When the reaction O-[C4H12NSi]* + HfCl4 → O-HfCl3* + [C4H12NSi]Cl at a full inhibitor layer of bis(dimethylamino)dimethylsilane (bound by SiMe2(NMe2)2 + H* → SiC4H12N* + C2H7N; 0.7 per nm²) on methylated a-SiO₂ (SiOCH model) with 2.8 Si-CH₃ and 1.4 OH per nm² (A = 1.45 nm² per cell) is calculated with r²SCAN+rVV10 (remark: one patch of a glass that a learned potential made; the slab may have a lower form), the reacting Si-Cl distance at the transition state is 2.49 Å, the reacting Hf-O distance at the transition state is 2.15 Å, the reacting Si-O distance at the transition state is 2.20 Å and the reacting Hf-Cl distance at the transition state is 2.53 Å.